First-principles data

r2SCAN+rVV10 predicts that an unsupported 8-cation-layer HfO2 (112) slab cleaved from the tetragonal P42/nmc phase (indexed on a 3.6 × 3.6 × 5.2 Å cell, with 3 × (O added as a peroxide) on each face per 36 Å² cell) (remark: not checked against measurements; it may have no barrier to the lower form; only metastable) has an absolute shear surface stress along the 5.04 Å lattice vector of 0.01 N/m.